Q: What does r2SCAN+rVV10 give for a rearranged form of bare β-Si3N4(0001), after adsorbing 1.3 HF per nm² (1.50 nm² cell) (remark: from a provisional projection)?
A: The average ICOHP of the H-N bonds for added H coordinated to 1 N is -8.60 eV and the mean hydrogen–nitrogen bond order (ICOBI) for added hydrogen bound to 1 N is 0.85.